We ran r²SCAN on monoclinic Ag7Zn2Sn2 in Cm, monoclinic and found that its ħω_p is 5.25 eV, its root-mean-square Fermi velocity is 9.08 ×10⁵ m/s, its bulk resistivity × electron mean free path is 17.1 ×10⁻¹⁶ Ω m², its lowest plasma frequency ω_p is 5.05 eV, its maximum Drude plasma frequency is 5.54 eV and its resistivity–mean free path product along the best axis is 15.2 ×10⁻¹⁶ Ω m².
We ran r²SCAN on monoclinic VZn13 in C2/m, monoclinic and found that its ħω_p is 3.09 eV, its root-mean-square Fermi velocity is 4.49 ×10⁵ m/s, its bulk resistivity × electron mean free path is 25.4 ×10⁻¹⁶ Ω m², its lowest plasma frequency ω_p is 2.80 eV, its maximum Drude plasma frequency is 3.36 eV and its resistivity–mean free path product along the best axis is 22.1 ×10⁻¹⁶ Ω m².
When monoclinic La4Ag2In5 in P2/m, monoclinic is calculated with r²SCAN, the ħω_p is 3.16 eV, the root-mean-square Fermi velocity is 3.68 ×10⁵ m/s, the bulk resistivity × electron mean free path is 19.9 ×10⁻¹⁶ Ω m², the lowest plasma frequency ω_p is 2.32 eV, the maximum Drude plasma frequency is 4.00 eV and the resistivity–mean free path product along the best axis is 13.6 ×10⁻¹⁶ Ω m².
When ZnNiTi(PO4)3 in R3c is calculated with r2SCAN+U, the ħω_p is 0.73 eV, the root-mean-square Fermi velocity is 1.85 ×10⁵ m/s, the bulk resistivity × electron mean free path is 188 ×10⁻¹⁶ Ω m², the lowest plasma frequency ω_p is 0.72 eV, the maximum Drude plasma frequency is 0.74 eV and the resistivity–mean free path product along the best axis is 181 ×10⁻¹⁶ Ω m².
When tetragonal MoCo2Ru in P4/mmm, tetragonal is calculated with r²SCAN, the ħω_p is 5.74 eV, the root-mean-square Fermi velocity is 5.18 ×10⁵ m/s, the bulk resistivity × electron mean free path is 8.13 ×10⁻¹⁶ Ω m², the lowest plasma frequency ω_p is 5.67 eV, the maximum Drude plasma frequency is 5.88 eV and the resistivity–mean free path product along the best axis is 7.47 ×10⁻¹⁶ Ω m².
When tetragonal Y4As3Se in I4/mmm, tetragonal is calculated with r²SCAN, the ħω_p is 3.81 eV, the root-mean-square Fermi velocity is 8.11 ×10⁵ m/s, the bulk resistivity × electron mean free path is 27.6 ×10⁻¹⁶ Ω m², the lowest plasma frequency ω_p is 3.67 eV, the maximum Drude plasma frequency is 3.88 eV and the resistivity–mean free path product along the best axis is 26.4 ×10⁻¹⁶ Ω m².
When tetragonal LaFePdSi2 in I-4m2, tetragonal is calculated with r²SCAN, the ħω_p is 2.08 eV, the root-mean-square Fermi velocity is 2.67 ×10⁵ m/s, the bulk resistivity × electron mean free path is 32.1 ×10⁻¹⁶ Ω m², the lowest plasma frequency ω_p is 2.05 eV, the maximum Drude plasma frequency is 2.09 eV and the resistivity–mean free path product along the best axis is 31.6 ×10⁻¹⁶ Ω m².
When hexagonal Sc2Pt7Al12 in P-6, hexagonal is calculated with r²SCAN, the ħω_p is 3.45 eV, the root-mean-square Fermi velocity is 4.79 ×10⁵ m/s, the bulk resistivity × electron mean free path is 20.8 ×10⁻¹⁶ Ω m², the lowest plasma frequency ω_p is 2.68 eV, the maximum Drude plasma frequency is 4.61 eV and the resistivity–mean free path product along the best axis is 12.5 ×10⁻¹⁶ Ω m².